We ran r2SCAN+rVV10 on CdAlBiTe (space group R3m, rhombohedral) and found that its G-modulus is 19 GPa and its Young's modulus E is 51 GPa. We ran r2SCAN on Sc2MgO (space group P63/mmc, hexagonal) and found that its G-modulus is 46 GPa and its Young's modulus E is 117 GPa. When Y3Mg2Os (space group P4/mmm) is calculated with r2SCAN, the G-modulus is 31 GPa and the Young's modulus E is 79 GPa. When Hf2ZrC2 (space group R-3m, rhombohedral) is calculated with r2SCAN, the G-modulus is 70 GPa and the Young's modulus E is 185 GPa. We ran r2SCAN+rVV10 on K3In4Bi4 (space group Immm, orthorhombic) and found that its G-modulus is 7 GPa and its Young's modulus E is 19 GPa. We ran r2SCAN+rVV10 on La2SnO (space group P4/nmm, tetragonal) and found that its G-modulus is 32 GPa and its Young's modulus E is 85 GPa. When Pd4Pt5 (space group I4/mmm, tetragonal) is calculated with r2SCAN+rVV10, the G-modulus is 67 GPa and the Young's modulus E is 183 GPa. We ran r2SCAN+rVV10 on Ba3Zn2P4 (space group C2/m, monoclinic) and found that its G-modulus is 32 GPa and its Young's modulus E is 81 GPa. When GaGeO3 (space group P-31m, trigonal) is calculated with r2SCAN, the G-modulus is 64 GPa and the Young's modulus E is 165 GPa. We ran r2SCAN+rVV10 on RbPbAsO4 (space group Pnma, orthorhombic) and found that its G-modulus is 20 GPa and its Young's modulus E is 50 GPa. When Sr8PtN4 (space group R-3m, rhombohedral) is calculated with r2SCAN+rVV10, the G-modulus is 20 GPa and the Young's modulus E is 50 GPa. We ran r2SCAN on Hf4ZnN2 (space group Cmcm, orthorhombic) and found that its G-modulus is 119 GPa and its Young's modulus E is 297 GPa. We ran LDA on MgB2O4 (magnesium metaborate) (space group C2/c, monoclinic) and found that its G-modulus is 108 GPa and its Young's modulus E is 269 GPa. When Mn2FeAl3 (space group C2/m, monoclinic) is calculated with r2SCAN, the G-modulus is 66 GPa and the Young's modulus E is 166 GPa. When Y3Au4Zn2 (space group Imm2) is calculated with r2SCAN, the G-modulus is 21 GPa and the Young's modulus E is 57 GPa. When Hf2TcAl (space group Fm-3m) is calculated with r2SCAN, the G-modulus is 67 GPa and the Young's modulus E is 177 GPa. When Ti8C2N3 (space group R-3m, rhombohedral) is calculated with r2SCAN, the G-modulus is 116 GPa and the Young's modulus E is 292 GPa. We ran r2SCAN on HfZrCu2Ga2 (space group Pmc21, orthorhombic) and found that its G-modulus is 72 GPa and its Young's modulus E is 185 GPa. We ran r2SCAN on Mg2NbN3 (space group P21/c, monoclinic) and found that its G-modulus is 133 GPa and its Young's modulus E is 315 GPa. When PrAlGe (space group I41md, tetragonal) is calculated with r2SCAN, the G-modulus is 56 GPa and the Young's modulus E is 137 GPa. When GeSb2S4 (space group R3m) is calculated with r2SCAN+rVV10, the G-modulus is 23 GPa and the Young's modulus E is 56 GPa. We ran PBEsol on BiNiTe (space group Pmn21, orthorhombic) and found that its G-modulus is 36 GPa and its Young's modulus E is 95 GPa. We ran PBEsol on Sc4Se3S2 (space group C2/m, monoclinic) and found that its G-modulus is 44 GPa and its Young's modulus E is 109 GPa. When AgCuSnTe3 (space group P21/m, monoclinic) is calculated with r2SCAN+rVV10, the G-modulus is 11 GPa and the Young's modulus E is 31 GPa.